First-principles data

| formula | space group | method | E_f [eV per atom] |
|---|---|---|---|
| magnesium zinc sulfide MgZn₂S₃ | No. 25 | SevenNet-0 (machine-learned potential) | -1.00 |
| lutetium indium gallium oxide LuInGa₂O₆ | No. 164 | PBEsol | -2.36 |